First-principles data

| Formula | Symmetry | Functional | Result |
|---|---|---|---|
| W2RuPt | Cmmm | optB88-vdW | atomic volume 15.2 Å³/atom |
| As₄Se₅ | P2₁/m | HSE06+D3(BJ) | E_form -0.07 eV per atom |
| Ca₂HfZrSbP₃ | Pm | HSE03+SOC | average DOS within approximately ±0.2 eV of the Fermi level 0.121 states/eV per atom |
| Rb₂PoBr₆ | I4/m | r2SCAN0+SOC | calculated band gap 3.25 eV |